Simulation summary

Compound; Symmetry; Case; Method; Remark; Result
TaMoSSe3; P3m1; -; r2SCAN+D3(BJ); without LO-TO splitting; highest Γ-point phonon frequency 376 cm⁻¹
PtNa2I2Br4; No. 2; -; LDA; -; electron effective mass 1.29 m_e
PtTiSSe3; No. 156; -; r2SCAN; -; average DOS within approximately ±0.2 eV of the Fermi level 0.150 states/eV per atom
Si2GeAl; No. 8; lattice parameters set to Si2GeSn values; LAK; -; calculated bandgap energy 0.00 eV
Al3Rh2Mn; No. 123; biaxial ε∥ = +3%, (110) plane; MACE-MPA-0 (machine-learned potential); -; "ΔE vs. the undeformed cell 18.81 meV per atom; average of the two in-plane principal stresses (tension taken as positive) 7.042 GPa"
Sn4CuCo; No. 123; -; rMS-RPBEl; -; enthalpy of formation -0.06 eV/atom
Ge2Si; No. 119; -; HSE12s; -; calculated smallest direct gap 1.038 eV
Mg2CsKAs2; No. 99; -; rMGGAC; -; hole effective mass (harmonic mean over directions) 0.739 m_e
Pb4SiGe3; No. 160; -; optB88-vdW; -; enthalpy of formation 0.32 eV/atom
Co2NbW6Ta3; No. 71; -; r2SCAN; -; min. optical phonon freq. at Γ (imag. as negative) 117.5 cm⁻¹
PdRb2H6; No. 225; +0.8% axial strain in the [110] direction; r2SCAN; -; ε(0) 5.4
Au2Zr3Ti3; No. 155; -; WC; -; average DOS within approximately ±0.2 eV of the Fermi level 1.034 states/eV per atom